DFT results

1. MgAg2SnS4 (magnesium silver tin sulfide) (P-42m): evGW@r2SCAN calculated lowest direct band-gap energy E_dir 1.986 eV
2. HfSe (hafnium selenide) (P6_3/mmc): RPA@PBEsol (remark: doubtful: it includes the strain energy of another functional's geometry) formation energy -1.16 eV per atom
3. Hf4CN2 (P1), P1 order with 25% unlike pairs: DFT (PBEsol) volume 13.3 Å3/atom
4. intermetallic MnFe4Co4Ni (P4mm): DFT (PBEsol) magnetic moment per atom 1.48 μ_B/atom